As4OS4 (C2/c) by r2SCAN+rVV10 -> calculated band-gap energy 1.7 eV
cubic TcY2H6 (No. 225), NM calculation by r2SCAN meta-GGA -> V/N 10 Å^3/atom
AgVO3 (Pmc21) by r2SCAN meta-GGA -> ρ 5.36 g/cm3, cohesive energy per atom 5.04 eV atom⁻¹; vs observed: AgVO3 (orthorhombic): density = 5200 kg/m³
triclinic TaLi2SbO6 (No. 2) by HSE06 hybrid DFT -> calculated band-gap energy 5.0 eV
Ca2ScNbO6 (C2/m) by r2SCAN meta-GGA -> calculated direct band gap 3.67 eV
hexagonal Hf2AsN (No. 194) by r2SCAN meta-GGA -> net magnetization 0.0 μ_B/atom
orthorhombic V6NbSb (No. 25) by GGA-PBE -> net magnetization 0.0 μ_B/atom
hexagonal Al2CaP2 (No. 194) by r2SCAN+rVV10 -> net magnetization 0.0 μ_B/atom
pyrite-type CdS2 by r2SCAN meta-GGA -> electron band mass 0.64 m_0
hexagonal SnNaF3 (No. 186) by r2SCAN meta-GGA -> piezoelectric d coefficient for hydrostatic loading 17.2 pC/N, lowest eigenvalue of the piezoelectric strain tensor d_3jk (field along polar axis 3) 2.3 pC/N, largest shear component of the piezoelectric tensor dij 30.1 pC/N, maximum thickness-shear mode (TSM) coupling k² 18.0 %
rhombohedral ZrSrP2 (No. 166) by r2SCAN+rVV10 -> V/N 23 Å^3/atom
tetragonal MoH (No. 131) by r2SCAN meta-GGA -> net magnetization 0.0 μ_B/atom
tetragonal Li2KP2 (No. 139) by r2SCAN meta-GGA -> maximum phonon frequency ω_max at the Gamma point (no NAC) 484 1/cm, lowest optic-mode frequency ω_opt,min 136 1/cm, root-mean-square vibrational frequency 261 1/cm
tetragonal Cd2Ag4Sr (No. 136) by r2SCAN meta-GGA -> ρ 8.25 g/cm3, E_hull (compound itself excluded from the hull) 32 meV atom⁻¹, cohesive energy per atom 2.37 eV atom⁻¹, density of states at the Fermi level 0.38 per eV per atom
monoclinic NaSbO2 (No. 15) by r2SCAN with independent particles and HSE06's gap -> independent-particle electronic dielectric constant 4.16, polarization anisotropy of the absorption onset 0.99 eV, theoretical maximum solar cell efficiency for a film 500 nm thick 8.3 %, α at λ = 589 nm 0.00 per μm
orthorhombic In4PtW (No. 22) by r2SCAN+rVV10 -> V/N 19 Å^3/atom
orthorhombic Hf5SbTe4 (No. 38) by rev-vdW-DF2 -> V/N 23 Å^3/atom
tetragonal Sn5Li2 (No. 127), compare: mixture by RPBE against the same mixture -> RPBE formation energy with respect to the mixture of competing phases 20 meV atom⁻¹
tetragonal InPd3Mg (No. 107) by GGA-PBEsol -> ΔEf -0.5 eV atom⁻¹
rhombohedral TiBaF6 (No. 166) by r2SCAN meta-GGA -> ΔEf -4.0 eV atom⁻¹
trigonal La2C2I (No. 152) by r2SCAN meta-GGA -> ratio of the second-smallest to the smallest plasma frequency 14.2
hexagonal MoB2 (No. 194) by r2SCAN meta-GGA -> ΔEf -0.3 eV atom⁻¹; vs observed: MoB2 (phase not stated): formation enthalpy = -23 kcal/mol (298 K)
orthorhombic V2O5 (No. 19) by r2SCAN meta-GGA -> static k value 18; vs observed: V2O5 (Pmmn): static permittivity = 13.8
tetragonal BaGe2F (No. 129) by GGA-PBEsol -> ρ 5.76 g/cm3, density of states at the Fermi level 0.15 per eV per atom